Calculated properties

According to r²SCAN-L, Hf2NbMoC4 (R3m) has a density of electronic states g(E) within roughly 0.2 eV on either side of the Fermi level of 0.324 states/eV per atom.
According to BEEF-vdW, the Ru3CoNi2(010) surface (Cm) (7.8 Å thick layer) has a density of electronic states g(E) within roughly 0.2 eV on either side of the Fermi level of 1.336 states/eV per atom, an electron spin polarization in an energy window around EF of 1.79 % and a maximum spin magnetic moment on a single atom of 1.625 μB.
At the HSE06 hybrid DFT level, the Ba2Mg6Sn3(10-10) surface (P-62m) (22.7 Å thick layer) shows a density of electronic states g(E) within roughly 0.2 eV on either side of the Fermi level of 0.280 states/eV per atom.
According to DFT-LDA, the (100) surface of In2AsSb (P4/nmm) (8.5 Å film) (remark: doubtful) has a density of electronic states g(E) within roughly 0.2 eV on either side of the Fermi level of 0.385 states/eV per atom.
According to rev-vdW-DF2+U, MgTm (Pm-3m) has a density of electronic states g(E) within roughly 0.2 eV on either side of the Fermi level of 4.047 states/eV per atom, a Fermi velocity averaged over the Fermi surface of 0.935 10⁵ m/s, an electron spin polarization in an energy window around EF of -78.48 % and a maximum spin magnetic moment on a single atom of 1.335 μB.
At the DFT (PBEsol) level, the (101) surface of Ti3InAl2 (P4/mmm) (8.4 Å film) shows a density of electronic states g(E) within roughly 0.2 eV on either side of the Fermi level of 1.154 states/eV per atom.
At the r2SCAN meta-GGA level, the Mn4AuC2As(11-20) surface (P-6m2) (5.9 Å thick layer) shows a density of electronic states g(E) within roughly 0.2 eV on either side of the Fermi level of 0.482 states/eV per atom, an electron spin polarization in an energy window around EF of -12.10 % and a maximum spin magnetic moment on a single atom of 3.489 μB.
According to HSE06 hybrid DFT, the Sc3Pd2Ni(10-10) surface (P-3m1) (3.9 Å thick layer) has a density of electronic states g(E) within roughly 0.2 eV on either side of the Fermi level of 0.523 states/eV per atom.